DFT results

compound & case & functional & remark & result \\
\hline
SiOCH model surface of methylated a-SiO$_2$ (2.8 Si-CH$_3$/nm², 1.4 OH/nm²) & reaction O-H* + RuCpEt(CO)2 → O-RuEt(CO)2* + CpH (RuCpEt(CO)2 = dicarbonyl(cyclopentadienyl)(ethyl)ruthenium) at a full inhibitor layer of (dimethylamino)trimethylsilane (bound by SiMe3(NMe2) + H* → SiC3H9* + C2H7N; 0.7 per nm²), 10 Pa gas pressure, 1.45 nm² cell & transition-state theory on ωB97M-V//r²SCAN+rVV10 & not checked against measurements; one patch of a glass that a learned potential made; the slab may have a lower form; with estimated vibrations & log10 of the net turnover frequency in s⁻¹ at 150 °C, neglecting competing reactions -17.7; log10 of the net turnover frequency in s⁻¹ at 250 °C, neglecting competing reactions -14.2; log10 of the net turnover frequency in s⁻¹ at 350 °C, neglecting competing reactions -12.0 \\
amorphous Si3N4 with 4.3 F and 4.3 NH per nm² & reaction F* + aniline → NHPh* + HF, 1.16 nm² cell, gas at 10 Pa & transition-state theory on HSE06-D3(BJ)//r²SCAN+rVV10 & r2SCAN+rVV10 missed its lab check on sticking probabilities; its edge-sharing tetrahedra may be unusually reactive; one patch of a glass that a learned potential made; the slab has a lower form; with estimated vibrations & log10 of the net turnover frequency in s⁻¹ at 150 °C, neglecting competing reactions -9.9; log10 of the net turnover frequency in s⁻¹ at 250 °C, neglecting competing reactions -8.3; log10 of the net turnover frequency in s⁻¹ at 350 °C, neglecting competing reactions -7.2; log10 of the net turnover frequency in s⁻¹ at 450 °C, neglecting competing reactions -6.4 \\